Calculated properties

Q: What does DFT (r2SCAN) give for La8Ir4Au (R-3m)?
A: The Au 5d electron count per atom (filled states) is 9.6 and the E<sub>F</sub>-referenced center of mass of the occupied Au 5d partial DOS is -5.16 eV.

Q: What does r²SCAN+rVV10 give for C14H13NO4 (Pc)?
A: The effective mass of conduction electrons along a direction inclined 14° to the reciprocal lattice vector a* is 4.5 m_e and the conduction-band effective mass at 14° from the c axis is 16 m_e.

Q: What does DFT (r2SCAN) give for Mg<sub>3</sub>Rh<sub>3</sub>Zn<sub>2</sub>B (P-62m, No. 189)?
A: The Rh 4d PDOS at E<sub>F</sub> (states/eV/Rh atom) is 0.28, the Zn 3d PDOS at E<sub>F</sub> (states/eV/Zn atom) is 0.004 and the B 2p PDOS at E<sub>F</sub> (states/eV/B atom) is 0.18.

Task: estimate the DFT (r2SCAN) result for Sc<sub>3</sub>Ni<sub>2</sub>RhSn<sub>3</sub> (P-62m, No. 189).
Answer: V/N 18.0 Å³/atom

Task: estimate the r²SCAN+rVV10 result for Sr<sub>2</sub>SnBi<sub>2</sub> (P4/mbm, No. 127).
Answer: Sr 4d PDOS at E<sub>F</sub> (states/eV/Sr atom) 0.37, Sn 5s PDOS at E<sub>F</sub> (states/eV/Sn atom) 0.089, Sn 5p PDOS at E<sub>F</sub> (states/eV/Sn atom) 0.58, Bi 6s PDOS at E<sub>F</sub> (states/eV/Bi atom) 0.053 and Bi 6p PDOS at E<sub>F</sub> (states/eV/Bi atom) 0.56

Task: estimate the DFT (r2SCAN) result for Ba<sub>6</sub>MgAu<sub>3</sub> (P2<sub>1</sub>/m, No. 11).
Answer: Ba 5p electron count per atom (filled states) 6.0, E<sub>F</sub>-referenced center of mass of the occupied Ba 5p partial DOS -14.59 eV, Au 5d electron count per atom (filled states) 9.8 and E<sub>F</sub>-referenced center of mass of the occupied Au 5d partial DOS -4.75 eV

Task: estimate the DFT (r2SCAN) result for Y<sub>4</sub>RuZn<sub>3</sub> (Pmmm, No. 47).
Answer: V/N 21.8 Å³/atom

Q: What does DFT (r2SCAN) give for ScZrZn<sub>6</sub> (Amm2, No. 38)?
A: The formation energy per atom is -0.33 eV atom⁻¹.

Task: estimate the DFT (r2SCAN) result for Na<sub>2</sub>MgHfSe<sub>4</sub> (P2/m, No. 10).
Answer: electron effective mass m* 0.55 m_e

Q: What does DFT (r2SCAN) give for Ta<sub>6</sub>Mo<sub>5</sub>Ga (Immm, No. 71)?
A: The unscreened plasma energy of the conduction electrons is 4.27 eV, the smallest principal Drude plasma energy ħω_p is 4.04 eV, the lowest plasmon energy is 22.75 eV, the solar absorptance of an opaque sample is 38 %, the T<sub>vis</sub> of a 10 nm film is 17 % and the hyperbolic bandwidth is 0.00 eV.

Task: estimate the DFT (r2SCAN) result for Sc<sub>2</sub>Zn<sub>3</sub>Ge (Fmmm, No. 69).
Answer: Drude plasma frequency 3.43 eV, rms electron group velocity at E<sub>F</sub> 4.12 ×10⁵ m/s, product of electrical resistivity ρ and carrier mean free path λ 18.7 ×10⁻¹⁶ Ω m², lowest plasma frequency ω<sub>p</sub> 3.22 eV, largest principal value of ω<sub>p</sub> 3.76 eV and product of bulk resistivity and mean free path (ρ<sub>0λ</sub>) along the optimal axis 16.1 ×10⁻¹⁶ Ω m²

Task: estimate the r²SCAN+U result for CuPb₂Li₂B₄O₁₀ (C2/c).
Answer: Pb 6s electron count per atom (filled states) 1.8, centroid of the occupied Pb 6s PDOS (E<sub>VBM</sub> = 0) -5.94 eV, Pb 6p electron count per atom (filled states) 1.0, centroid of the occupied Pb 6p PDOS (E<sub>VBM</sub> = 0) -3.31 eV, Cu 3d electron count per atom (filled states) 9.2 and centroid of the occupied Cu 3d PDOS (E<sub>VBM</sub> = 0) -3.37 eV

Q: What does DFT (r2SCAN) give for Mg14NiSn (Amm2)?
A: The average Bader charge of Ni is -3.74 e and the average Bader charge of Sn is -2.75 e.

Task: estimate the DFT (r2SCAN) result for Sr<sub>3</sub>PtAu (P2<sub>1</sub>/c, No. 14).
Answer: Fermi-level DOS including spin-orbit effects 0.55 per eV per atom

Task: estimate the DFT (r2SCAN) result for Ag2AuSb (P4/mmm).
Answer: V/N 19.3 Å³/atom

Q: What does DFT (r2SCAN) give for MoSCl (F-43m, No. 216)?
A: The energy above the convex hull is 0.0 meV/atom, the crystal binding energy relative to isolated atoms is 4.39 eV atom⁻¹ and the density is 4.67 g cm⁻³.